Compound & Symmetry & Theory & Result \\
\hline
copper manganite (CuMn$_2$O$_4$) & Imma, No. 74 & r2SCAN+U & average volume of copper atoms by Bader partitioning 12.5 Å³; average volume of manganese atoms by Bader partitioning 7.5 Å³; average volume of oxygen atoms by Bader partitioning 11.5 Å³ \\
C$_{24}$H$_{32}$Cl$_4$N$_8$O$_2$Pt & P-1, No. 2 & r2SCAN+rVV10 & average volume of nitrogen atoms by Bader partitioning 13.7 Å³; average volume of hydrogen atoms by Bader partitioning 5.9 Å³; average volume of platinum atoms by Bader partitioning 13.7 Å³; average volume of carbon atoms by Bader partitioning 9.8 Å³; average volume of oxygen atoms by Bader partitioning 12.0 Å³; average volume of chlorine atoms by Bader partitioning 30.5 Å³ \\
ScFeIn5 & P4/mmm & r²SCAN & average volume of scandium atoms by Bader partitioning 13.2 Å³; average volume of iron atoms by Bader partitioning 15.2 Å³; average volume of indium atoms by Bader partitioning 24.8 Å³ \\
Cs2Ag3Br5 & C2/m & r2SCAN+rVV10 & average volume of cesium atoms by Bader partitioning 37.1 Å³; average volume of silver atoms by Bader partitioning 20.9 Å³; average volume of bromine atoms by Bader partitioning 35.7 Å³ \\
Y$_2$CuGe$_2$O$_8$ & Cm, No. 8 & r2SCAN+U & average volume of yttrium atoms by Bader partitioning 12.4 Å³; average volume of copper atoms by Bader partitioning 9.8 Å³; average volume of germanium atoms by Bader partitioning 7.1 Å³; average volume of oxygen atoms by Bader partitioning 13.2 Å³ \\
Tl$_5$PaS$_6$ & C2/m, No. 12 & r2SCAN+rVV10 & average volume of thallium atoms by Bader partitioning 27.3 Å³; average volume of protactinium atoms by Bader partitioning 18.9 Å³; average volume of sulfur atoms by Bader partitioning 27.3 Å³ \\
Sc$_4$PS$_3$ & I4/mmm, No. 139 & r²SCAN & average volume of scandium atoms by Bader partitioning 10.7 Å³; average volume of phosphorus atoms by Bader partitioning 26.7 Å³; average volume of sulfur atoms by Bader partitioning 24.8 Å³ \\
Y3InGa3 & C2/m & r²SCAN & average volume of yttrium atoms by Bader partitioning 18.2 Å³; average volume of indium atoms by Bader partitioning 26.5 Å³; average volume of gallium atoms by Bader partitioning 27.5 Å³ \\
CsLiLa$_2$Se$_4$ & Cmcm, No. 63 & r2SCAN+rVV10 & average volume of cesium atoms by Bader partitioning 37.5 Å³; average volume of lithium atoms by Bader partitioning 3.6 Å³; average volume of lanthanum atoms by Bader partitioning 22.6 Å³; average volume of selenium atoms by Bader partitioning 40.3 Å³ \\
Ba$_3$YGa$_2$O$_8$ & C2/m, No. 12 & r²SCAN & average volume of barium atoms by Bader partitioning 24.5 Å³; average volume of yttrium atoms by Bader partitioning 11.9 Å³; average volume of gallium atoms by Bader partitioning 8.9 Å³; average volume of oxygen atoms by Bader partitioning 15.7 Å³ \\
CsRbGeTe$_2$Se & C2/m, No. 12 & r2SCAN+rVV10 & average volume of cesium atoms by Bader partitioning 41.6 Å³; average volume of rubidium atoms by Bader partitioning 30.3 Å³; average volume of germanium atoms by Bader partitioning 18.7 Å³; average volume of tellurium atoms by Bader partitioning 55.6 Å³; average volume of selenium atoms by Bader partitioning 40.0 Å³ \\
Ca$_3$Pt$_2$In$_3$ & P-62m, No. 189 & r²SCAN & average volume of calcium atoms by Bader partitioning 13.8 Å³; average volume of platinum atoms by Bader partitioning 31.0 Å³; average volume of indium atoms by Bader partitioning 30.5 Å³ \\